Computed values

revPBE run on half-Heusler YNiBi finished: lowest q = 0 optical phonon frequency ν_opt (minus sign if imaginary) = 147.8 cm⁻¹
BLYP run on Zn2PCl (space group #115) finished: lowest q = 0 optical phonon frequency ν_opt (minus sign if imaginary) = -120.5 cm⁻¹